At the SCAN level, CdSiAs2 (space group #160) (ε_biax = +2.4% in the (0001) plane) shows a density of states within about 0.2 eV of the Fermi level of 0.225 states/eV per atom.